Computed values

Task: estimate the r2SCAN+rVV10 result for a (110)-oriented Cu2HgGeTe3S surface (Cm, No. 8) (outermost layer a half-occupied layer of Hg, subsurface Te).
Answer: average surface energy 0.48 J/m2 and mean direction-averaged surface stress (tensile positive) 0.2 N/m

Q: What does DFT (r2SCAN) give for a (100)-oriented Ba2Cu2O5 surface (Pna21, No. 33) (outermost layer O (out of BaO), subsurface Cu, Ba (out of BaO) and O, from the bulk band edges)?
A: The IP is 5.02 eV.

Task: estimate the hybrid DFT (HSE06) result for Cd on In's site next to Zn on In's site in zinc-blende InP (F-43m) (remark: the host may rearrange around Cd_In–Zn_In(0); Cd_In–Zn_In(-1) may not be converged).
Answer: acceptor ionization energy (0/-) 0.19 eV and Ec − ε(0/-) 1.16 eV

Q: What does hybrid DFT (HSE06) give for a (101)-oriented TlBF4 surface (Pnma, No. 62) (outermost layer Tl, subsurface 2 F, from the bulk band edges)?
A: The IP is 7.95 eV.

Task: estimate the r2SCAN with HSE06 band edges result for interstitial bismuth (Bi_i) in BaBi2O6 (P-31m, No. 162) (remark: further charges may be stable).
Answer: ε(3+/+) − Ev 2.18 eV and Ec − ε(3+/+) 0.64 eV

Q: What does r2SCAN with HSE06 band edges give for a fluorine-for-oxygen substitution (F_O) in K3MnCrO8 (R3m, No. 160) (at (0, 0, 0.87), Wyckoff 3a) (remark: further charges may be stable)?
A: The unpaired-spin count for q = +1 is 0.00 and the unpaired-spin count for q = 0 is 1.

Q: What does DFT (r2SCAN) give for a (102)-oriented CdBeO2 surface (I-42d, No. 122) (outermost layer O, subsurface Cd2Be2O2, from the bulk band edges)?
A: The E_vac − E_CBM is 4.43 eV.

Q: What does hybrid DFT (HSE06) give for a fluorine–fluorine defect pair (F_O–F_O) in anatase TiO2 (I41/amd, No. 141)?
A: The binding energy (isolated defects minus complex) for Fermi level at the host's own trapped hole's level is -0.06 eV, the binding energy (isolated defects minus complex) for EF at midgap is -0.06 eV, the binding energy (isolated defects minus complex) for EF at the CBM is -0.06 eV and the binding energy (isolated defects minus complex) for neutral pair from neutral constituents is -0.06 eV.

Q: What does r2SCAN+rVV10 with HSE06 band edges give for a vacancy on the sulfur sublattice (V_S) in Cu2Ga2Te3S (C2, No. 5) (remark: further charges may be stable)?
A: The unpaired-spin count for q = 0 is 0.00, the unpaired-spin count for q = -1 is 1 and the unpaired-spin count for q = -2 is 0.00.

Q: What does hybrid DFT (HSE06) give for Li on Ca's site in CaAg2SiSe4 (I222)?
A: The acceptor ionization energy (0/-) is 0.02 eV and the Ec − ε(0/-) is 0.78 eV.

Q: What does DFT (r2SCAN) give for a (103)-oriented Ti2Cu3 surface (I4/mmm, No. 139) (outermost layer a half-occupied layer of Cu, subsurface Ti, Cu and Cu)?
A: The E_vac − EF is 3.97 eV.

Task: estimate the DFT (r2SCAN) result for the (111) surface of Cu2MnIn (Fm-3m) (ending in half a plane of In over Cu).
Answer: displacement of surface indium atoms away from the middle of the slab -0.12 angstrom